Sr2Mg2Cd15 (#166), (01-12) surface plane by DFT (r2SCAN) (remark: perhaps lowered by a distortion) => surface energy γ 0.69 J m⁻²
Ca3Pd2Ga2 (Pbcm), (111) surface by DFT (r2SCAN) => surface energy γ 0.90 J m⁻²